DFT results

## GeSb (Fm-3m, No. 225), (001) facet, 14.3 Å film
MS2 results
density of states within about 0.2 eV of the Fermi level: 0.443 states/eV per atom

## Ga-I, (010) facet, 15.3 Å film
LDA results
density of states within about 0.2 eV of the Fermi level: 0.478 states/eV per atom

## CoNiGeSi (Pmc21), (010) surface, 17.7 Å film
PBEsol results
density of states within about 0.2 eV of the Fermi level: 0.377 states/eV per atom

## Nb2MoCN2 (P-6m2), (11-20) surface, 5.9 Å film
r2SCAN results
density of states within about 0.2 eV of the Fermi level: 0.608 states/eV per atom

## Fe3Ga, slab cut parallel to the (111) plane, about 8 Å thick, with Mn for the outermost Fe
LDA results
density of states within about 0.2 eV of the Fermi level: 1.284 states/eV per atom
spin polarisation near the Fermi level: -33.25 %
largest spin moment on one atom: 3.218 μB

## AgCd (Pm-3m, No. 221), (110) facet, 4.7 Å film
PBEsol results
remark: doubtful
density of states within about 0.2 eV of the Fermi level: 0.496 states/eV per atom

## BiNi3Sn3 (Cm, No. 8), (010) facet, 8.2 Å film
PBEsol results
density of states within about 0.2 eV of the Fermi level: 0.673 states/eV per atom

## L21 MnNi2Sn, (110) facet, 8.4 Å film
PBEsol results
density of states within about 0.2 eV of the Fermi level: 0.626 states/eV per atom
spin polarisation near the Fermi level: -31.24 %
largest spin moment on one atom: 3.783 μB